Computed values

crystal	symmetry	functional	remark	result	expt.
K2Na2OBr2	I4/mmm	GGA-PBEsol	-	modulus of rigidity (Hill average) 9.67 GPa; Young's modulus E in the Hill approximation 24.86 GPa; elastic tensor component C11 37.77 GPa; elastic tensor component C12 2.16 GPa; elastic tensor component C13 12.48 GPa; elastic tensor component C33 50.30 GPa	-
HfNb7Al2C6	P3m1	PET-OMat-S (machine-learned potential)	-	modulus of rigidity (Hill average) 132.0 GPa; Young's modulus E in the Hill approximation 324.3 GPa; elastic tensor component C11 373.4 GPa; elastic tensor component C12 107.3 GPa; elastic tensor component C13 125.0 GPa; elastic tensor component C33 331.4 GPa	-
rhombohedral BTO	R3m	rigid-ion Morse (force field)	doubtful	modulus of rigidity (Hill average) 88.02 GPa; Young's modulus E in the Hill approximation 223.7 GPa; elastic tensor component C11 227.3 GPa; elastic tensor component C12 130.5 GPa; elastic tensor component C44 131.2 GPa; VRH Poisson's ratio 0.271	BaTiO3 (P4mm): Young's modulus 110 GPa, Poisson's ratio 0.34 (ceramic, 298 K, about 99% dense, ultrasonic); BaTiO3 (tetragonal, P4mm): shear modulus 67 GPa (293 K, polycrystal average from single-crystal data)
In2AlGa2P4As	Cm	PET-OMAD-S (machine-learned potential)	-	modulus of rigidity (Hill average) 34.96 GPa; Young's modulus E in the Hill approximation 89.86 GPa; maximum phonon frequency at Γ (simulation cell) 416.1 cm^-1; formation energy referenced to the Imm2 phases of In2Al3P4As and In2Ga3P4As -0.991 meV atom⁻¹; VRH Poisson's ratio 0.285; empirical-model Hv 5.280 GPa	-
Ni9AgAu2C3	P-3m1	SevenNet-0 (machine-learned potential)	-	modulus of rigidity (Hill average) 29.15 GPa; Young's modulus E in the Hill approximation 83.09 GPa; maximum phonon frequency at Γ (simulation cell) 519.8 cm^-1; formation energy referenced to the Pm-3m phases of Ni3AuC and Ni3AgC -0.678 meV atom⁻¹; VRH Poisson's ratio 0.425; v_L (polycrystal) 4.649 km/s	-
Pt5Ni4	I4/mmm	MEAM (force field)	-	modulus of rigidity (Hill average) 71.92 GPa; Young's modulus E in the Hill approximation 196.1 GPa; elastic tensor component C11 352.8 GPa; elastic tensor component C12 179.1 GPa; elastic tensor component C13 203.7 GPa; elastic tensor component C33 281.0 GPa	-
VIrGa	P-62m	PET-OMat-S (machine-learned potential)	-	modulus of rigidity (Hill average) 81.74 GPa; Young's modulus E in the Hill approximation 215.9 GPa; elastic tensor component C11 343.2 GPa; elastic tensor component C12 189.6 GPa; elastic tensor component C13 100.3 GPa; elastic tensor component C33 349.9 GPa	-
Y6As2P3Bi	C2	PET-OMAD-S (machine-learned potential)	-	modulus of rigidity (Hill average) 48.51 GPa; Young's modulus E in the Hill approximation 121.2 GPa; maximum phonon frequency at Γ (simulation cell) 288.6 cm^-1; formation energy referenced to the C2/m phases of Y6As5Bi and Y6P5Bi 3.328 meV atom⁻¹; VRH Poisson's ratio 0.249; v_L (polycrystal) 5.042 km/s	-
Ti3Co5Al2	P4/mmm	r²SCAN	doubtful	modulus of rigidity (Hill average) 105.1 GPa; Young's modulus E in the Hill approximation 262.0 GPa; elastic tensor component C11 294.8 GPa; elastic tensor component C12 115.5 GPa; elastic tensor component C13 105.0 GPa; elastic tensor component C33 306.2 GPa	-
ordered Ta1.5Nb0.5Ga	Amm2	PET-OMAD-S (machine-learned potential)	-	modulus of rigidity (Hill average) 61.31 GPa; Young's modulus E in the Hill approximation 164.2 GPa; maximum phonon frequency at Γ (simulation cell) 219.1 cm^-1; formation energy referenced to the I4/mmm phases of Nb2Ga and Ta2Ga -3.256 meV atom⁻¹; VRH Poisson's ratio 0.339; v_L (polycrystal) 4.448 km/s	-
VW2GeSi5	I4mm	PET-OMat-S (machine-learned potential)	-	modulus of rigidity (Hill average) 143.8 GPa; Young's modulus E in the Hill approximation 344.2 GPa; elastic tensor component C11 320.8 GPa; elastic tensor component C12 148.8 GPa; elastic tensor component C13 93.57 GPa; elastic tensor component C33 391.2 GPa	-
SrPb2Te3	P-3m1	MACE-MPA-0 (machine-learned potential)	-	modulus of rigidity (Hill average) 20.82 GPa; Young's modulus E in the Hill approximation 52.64 GPa; elastic tensor component C11 63.90 GPa; elastic tensor component C12 20.25 GPa; elastic tensor component C13 27.91 GPa; elastic tensor component C33 54.81 GPa	-
La2ScZn	P4mm	SevenNet-l3i5 (machine-learned potential)	-	modulus of rigidity (Hill average) 13.05 GPa; Young's modulus E in the Hill approximation 35.07 GPa; elastic tensor component C11 52.59 GPa; elastic tensor component C12 25.26 GPa; elastic tensor component C13 30.41 GPa; elastic tensor component C33 61.88 GPa	-
PtPd2Au	C2/m	EAM (force field)	-	modulus of rigidity (Hill average) 48.05 GPa; Young's modulus E in the Hill approximation 133.6 GPa; elastic tensor component C11 298.5 GPa; elastic tensor component C12 180.1 GPa; elastic tensor component C13 152.0 GPa; elastic tensor component C33 267.1 GPa	-
perovskite YGaO3	-	GGA-PBEsol	-	modulus of rigidity (Hill average) 87.51 GPa; Young's modulus E in the Hill approximation 228.0 GPa; VRH Poisson's ratio 0.303	-
ScRuCo2C	P4/mmm	MACE-MPA-0 (machine-learned potential)	-	modulus of rigidity (Hill average) 86.22 GPa; Young's modulus E in the Hill approximation 222.3 GPa; elastic tensor component C11 289.0 GPa; elastic tensor component C12 130.7 GPa; elastic tensor component C13 102.0 GPa; elastic tensor component C33 332.3 GPa	-
PbCdSn2Se4	Pmmm	GGA-PBEsol	-	modulus of rigidity (Hill average) 26.93 GPa; Young's modulus E in the Hill approximation 69.98 GPa; VRH Poisson's ratio 0.299; v_L (polycrystal) 3.659 km/s; isotropic aggregate V_S 1.959 km/s; Debye temperature from elastic wave velocities 220.4 K	-
CuIrS2	P21/m	GGA-PBEsol	-	modulus of rigidity (Hill average) 31.36 GPa; Young's modulus E in the Hill approximation 86.79 GPa; VRH Poisson's ratio 0.384; v_L (polycrystal) 4.730 km/s; isotropic aggregate V_S 2.055 km/s	-
In2GaP3	Cm	GGA-PBEsol	-	modulus of rigidity (Hill average) 36.32 GPa; Young's modulus E in the Hill approximation 93.09 GPa; VRH Poisson's ratio 0.282; empirical-model Hv 5.484 GPa	-
AgIn5Se8	P-42m	GGA-PBEsol	-	modulus of rigidity (Hill average) 15.03 GPa; Young's modulus E in the Hill approximation 38.76 GPa; elastic tensor component C11 45.59 GPa; elastic tensor component C12 30.58 GPa; elastic tensor component C13 22.24 GPa; elastic tensor component C33 38.53 GPa	-
Pd3Au3Cu2	Immm	PET-MAD-S 1.6 (machine-learned potential)	-	modulus of rigidity (Hill average) 43.92 GPa; Young's modulus E in the Hill approximation 119.0 GPa; VRH Poisson's ratio 0.355; v_L (polycrystal) 3.707 km/s; isotropic aggregate V_S 1.758 km/s; Debye temperature from elastic wave velocities 238.0 K	-
Ba2ScBiO2Te3	Cm	SevenNet-0 (machine-learned potential)	-	modulus of rigidity (Hill average) 13.89 GPa; Young's modulus E in the Hill approximation 35.68 GPa; maximum phonon frequency at Γ (simulation cell) 679.1 cm^-1; formation energy referenced to the C2/m phases of Ba2Bi2O2Te3 and Ba2Sc2O2Te3 5.444 meV atom⁻¹; VRH Poisson's ratio 0.284; v_L (polycrystal) 2.783 km/s	-
Ag3Cu4	I4mm	PET-MAD-S 1.6 (machine-learned potential)	-	modulus of rigidity (Hill average) 38.57 GPa; Young's modulus E in the Hill approximation 103.7 GPa; elastic tensor component C11 169.8 GPa; elastic tensor component C12 70.61 GPa; elastic tensor component C13 101.9 GPa; elastic tensor component C33 117.9 GPa	-
Au7Cu2	P-62m	PET-OMAD-S (machine-learned potential)	-	modulus of rigidity (Hill average) 31.45 GPa; Young's modulus E in the Hill approximation 88.59 GPa; elastic tensor component C11 210.8 GPa; elastic tensor component C12 144.2 GPa; elastic tensor component C13 134.6 GPa; elastic tensor component C33 207.5 GPa	-
Li2SiSe2S	Cmc21	PET-OMat-S+D3(BJ) (machine-learned potential)	-	modulus of rigidity (Hill average) 13.68 GPa; Young's modulus E in the Hill approximation 36.67 GPa; VRH Poisson's ratio 0.340; v_L (polycrystal) 4.278 km/s; isotropic aggregate V_S 2.107 km/s; Debye temperature from elastic wave velocities 256.0 K	-
Nb3TaC3	Cmcm	PET-OMAD-S (machine-learned potential)	-	modulus of rigidity (Hill average) 125.6 GPa; Young's modulus E in the Hill approximation 322.9 GPa; maximum phonon frequency at Γ (simulation cell) 679.5 cm^-1; VRH Poisson's ratio 0.286; v_L (polycrystal) 6.613 km/s; isotropic aggregate V_S 3.622 km/s	-
ordered W0.5Mo0.5Ge	P-6m2	PET-OMAD-S (machine-learned potential)	-	modulus of rigidity (Hill average) 103.0 GPa; Young's modulus E in the Hill approximation 263.1 GPa; elastic tensor component C11 260.3 GPa; elastic tensor component C12 118.0 GPa; elastic tensor component C13 180.4 GPa; elastic tensor component C33 361.3 GPa	-
LiSbO2	P21/m	SevenNet-l3i5 (machine-learned potential)	-	modulus of rigidity (Hill average) 11.08 GPa; Young's modulus E in the Hill approximation 23.02 GPa; VRH Poisson's ratio 0.039; v_L (polycrystal) 2.434 km/s; isotropic aggregate V_S 1.686 km/s; Debye temperature from elastic wave velocities 211.8 K	-
Nb2Sn3Pb	Fdd2	PET-MAD-S 1.6 (machine-learned potential)	-	modulus of rigidity (Hill average) 48.64 GPa; Young's modulus E in the Hill approximation 123.6 GPa; maximum phonon frequency at Γ (simulation cell) 236.1 cm^-1; formation energy referenced to the Fddd phases of NbSn2 and NbPb2 5.277 meV atom⁻¹; VRH Poisson's ratio 0.271; v_L (polycrystal) 4.133 km/s	-
In2Al5GaP6Sb2	Cm	PET-OMAD-S (machine-learned potential)	-	modulus of rigidity (Hill average) 30.01 GPa; Young's modulus E in the Hill approximation 78.44 GPa; maximum phonon frequency at Γ (simulation cell) 424.2 cm^-1; formation energy referenced to the P3m1 phases of InGa3P3Sb and InAl3P3Sb 5.074 meV atom⁻¹; VRH Poisson's ratio 0.307; empirical-model Hv 4.532 GPa	-
Nb8B4Sn2SeS	Imm2	SevenNet-l3i5 (machine-learned potential)	-	modulus of rigidity (Hill average) 46.49 GPa; Young's modulus E in the Hill approximation 122.3 GPa; maximum phonon frequency at Γ (simulation cell) 577.1 cm^-1; formation energy referenced to the P-6m2 phases of Nb4B2SnS and Nb4B2SnSe 5.367 meV atom⁻¹; VRH Poisson's ratio 0.315; v_L (polycrystal) 4.804 km/s	-
Au6Cu5	Immm	EAM (force field)	-	modulus of rigidity (Hill average) 25.61 GPa; Young's modulus E in the Hill approximation 72.12 GPa; VRH Poisson's ratio 0.408; v_L (polycrystal) 3.300 km/s; isotropic aggregate V_S 1.300 km/s; Debye temperature from elastic wave velocities 178.1 K	-